Calculated properties

monoclinic Mg-Y-Lu-Co compound Mg₃Y₃LuCo₂ [No. 6] was studied in OFR2 (remark: doubtful: it includes the strain energy of another functional's geometry), where its energy of mixing ΔE_mix (reference states: Mg₃Y₄Co₂ and Mg₃Lu₄Co₂, both in space group P2/m) equals -1.149 meV atom⁻¹.